Calculated properties

Calculations on monoclinic potassium sodium plutonium oxide K3Na2PuO6 in C2/m, no. 12 with r2SCAN shifted to the HSE06 gap yield a static refractive index n(0) of 1.91, an optical permittivity ε_opt of 3.63, an index of refraction at 589 nm of 1.98, a birefringence in the long-wavelength limit of 0.009, an optical birefringence at 589 nm of 0.008 and a Vd of 14. Calculations on tetragonal intermetallic Zr2NbIr in P4/mmm, no. 123 with DFT (r2SCAN) yield a Vzz at the Zr nucleus of 5.64 ×10²¹ V/m², a quadrupole asymmetry parameter for zirconium of 0.36, a size of the Zr NMR quadrupolar coupling CQ of 24.0 MHz, a position of the highest-frequency peak in the zirconium NQR spectrum of 7.03 MHz, a Vzz at the Nb nucleus of -3.96 ×10²¹ V/m² and a quadrupole asymmetry parameter for niobium of 0.00. With DFT (r2SCAN), we obtain for Nb3Mo2Ru in Cmmm a ρλ figure of merit along the worst transport axis of 11.1 ×10⁻¹⁶ Ω m². Calculations on hexagonal intermetallic Mg7In4 in P-6m2, no. 187 with DFT (r2SCAN) (remark: metallic, and in good metals electrons carry most of the heat) yield a B/G of 1.94, a longitudinal wave speed cL of 4.33 km s⁻¹, a transverse wave speed cT of 2.39 km s⁻¹, a Debye sound velocity vD of 2.67 km s⁻¹, a Debye temperature TD of 277 K and a minimal lattice thermal conductivity (k_min) of 0.62 W/m-K. Calculations on monoclinic ordered In0.5Ga0.5 in P21/m, no. 11 with DFT (r2SCAN) yield a volume of 22.5 A^3/atom. With DFT (r2SCAN), we obtain for monoclinic Ce4N2Te2S in C2/m, no. 12 an ωp of 0.82 eV, an RMS Fermi velocity of 0.85 ×10⁵ m/s, a product of resistivity and mean free path of 99.9 ×10⁻¹⁶ Ω m², a lowest Drude plasma frequency of 0.35 eV, a plasma frequency along the direction where it is highest of 1.17 eV and a figure of merit ρλ along the optimal transport axis of 64.8 ×10⁻¹⁶ Ω m². Calculations on monoclinic CsCd(CO3)2 in C2/c, no. 15 with DFT (r2SCAN) yield a formation energy of -1.46 eV atom⁻¹. With DFT (r2SCAN), we obtain for monoclinic intermetallic Mg2Cu2Zn in C2/c, no. 15 a mean Bader charge on magnesium atoms of 1.55 e, a mean Bader charge on copper atoms of -1.20 e and a mean Bader charge on zinc atoms of -0.70 e. Calculations on monoclinic Y4GeAsS2 in P2/m, no. 10 with DFT (r2SCAN) yield a mean Bader charge on yttrium atoms of 1.79 e, a mean Bader charge on germanium atoms of -2.09 e, a mean Bader charge on arsenic atoms of -1.91 e and a mean Bader charge on sulfur atoms of -1.57 e. Calculations on tetragonal Mg4MnTe4S in I-4, no. 82 with r2SCAN+rVV10 yield a hole effective mass mh* in the (001) plane of 5.8 m_0 and an effective hole mass along the crystallographic c axis of 2.5 m_0. Calculations on trigonal intermetallic In2Sn7 in P-31m, no. 162 with DFT (r2SCAN) yield a bandwidth of hyperbolic dispersion of 0.00 eV and a mean imaginary part of the interband dielectric function from 800 to 2500 nm of 56. Calculations on VNi4Al3 in P4/mmm with DFT (r2SCAN) yield a mean Bader charge on vanadium atoms of 1.08 e, a mean Bader charge on nickel atoms of -1.60 e and a mean Bader charge on aluminum atoms of 1.77 e. With DFT (r2SCAN), we obtain for tetragonal hafnium tungsten silicide Hf2WSi2 in P4/mbm, no. 127 an unscreened Drude plasma energy of 2.64 eV, a minimum unscreened plasma energy over polarizations of 2.53 eV, a lowest plasmon energy of 19.74 eV, a fraction of incident sunlight absorbed by an opaque specimen of 46 %, a visible transmittance T_vis at a film thickness of 10 nm of 24 % and a bandwidth of hyperbolic dispersion of 0.00 eV. With r2SCAN shifted to the HSE06 gap, we obtain for monoclinic Pb3(IO3)2Cl4 in C2/c, no. 15 an E_onset (direct absorption, α = 1/μm) of 4.50 eV, a calculated excess of the optical onset over the energy gap of 0.12 eV, an E_onset (direct absorption, α = 10/μm) of 4.68 eV, an optical absorption coefficient for vertical transitions at a wavelength of 589 nm of 0.00 per μm and an ideal solar cell efficiency for a 0.5 μm thick absorber with direct absorption only of 0.0 %. With r2SCAN+rVV10, we obtain for monoclinic C6H8Cl2N2Pd in P2/c, no. 13 a size of the Cl NMR quadrupolar coupling CQ of 31.4 MHz and a position of the highest-frequency peak in the chlorine NQR spectrum of 15.9 MHz. With r2SCAN+rVV10 shifted to the HSE06 gap, we obtain for rhombohedral francium rubidium gold antimonide FrRb2Au3Sb2 in R-3m, no. 166 a static refractive index n(0) of 2.95, an optical permittivity ε_opt of 8.68, an index of refraction at 589 nm of 4.03, a birefringence in the long-wavelength limit of 0.030, an optical birefringence at 589 nm of 0.028 and an E_onset (direct absorption, α = 1/μm) of 1.74 eV. Calculations on orthorhombic zirconium niobium antimonide ZrNb2Sb in Cmcm, no. 63 with DFT (r2SCAN) yield a Vzz at the Zr nucleus of -5.39 ×10²¹ V/m², a quadrupole asymmetry parameter for zirconium of 0.58, a size of the Zr NMR quadrupolar coupling CQ of 23.0 MHz, a position of the highest-frequency peak in the zirconium NQR spectrum of 6.51 MHz, a Vzz at the Sb nucleus of -1.32 ×10²¹ V/m² and a quadrupole asymmetry parameter for antimony of 0.89. With DFT (r2SCAN), we obtain for Y2TiRh5B2 in P4/mbm a mean imaginary part of the interband dielectric function from 800 to 2500 nm of 33. Calculations on triclinic C17H9Cl2NO3Pb in P-1, no. 2 with r2SCAN+rVV10 yield an electron effective mass at 2° from the c axis of 2.7 m_0 and a me* at 10° from a of 6.9 m_0. Calculations on monoclinic CaFeZrNbO7 in Cc, no. 9 with r2SCAN+U yield a spacing between the uppermost valence band and the next one of like spin of 0.00 eV. With r2SCAN+rVV10, we obtain for triclinic C7H14Ag2N4S2 in P-1, no. 2 a B/G of 2.60, a longitudinal wave speed cL of 3.23 km s⁻¹, a transverse wave speed cT of 1.63 km s⁻¹, a Debye sound velocity vD of 1.82 km s⁻¹, a Debye temperature TD of 249 K and a minimal lattice thermal conductivity (k_min) of 0.76 W/m-K. Calculations on orthorhombic intermetallic MgCoNi in Amm2, no. 38 with DFT (r2SCAN) yield a ρλ figure of merit along the worst transport axis of 13.8 ×10⁻¹⁶ Ω m² and a spin polarization P of the electric current of 58 %. Calculations on orthorhombic strontium rhodium arsenide Sr2RhAs in Amm2, no. 38 with r2SCAN+rVV10 yield an elastic modulus c11 of 85.4 GPa, an elastic modulus c12 of 15.9 GPa, an elastic modulus c13 of 44.2 GPa, an elastic modulus c22 of 79.0 GPa, an elastic modulus c23 of 37.1 GPa and an elastic modulus c33 of 76.7 GPa. Calculations on orthorhombic yttrium manganese oxide Y3MnO7 in C2221, no. 20 with r2SCAN+U yield an elastic modulus c11 of 242 GPa, an elastic modulus c12 of 91.7 GPa, an elastic modulus c13 of 112 GPa, an elastic modulus c22 of 245 GPa, an elastic modulus c23 of 119 GPa and an elastic modulus c33 of 283 GPa.